- Hf4CN3 [Cmmm]: PBE cell length a 6.473 Å, b lattice parameter 9.150 Å, c 3.236 Å, calculated density 13.31 g/cm^3, average nearest-neighbour interatomic distance 2.277 Å, shortest bond length from C to its first coordination sphere 2.263 Å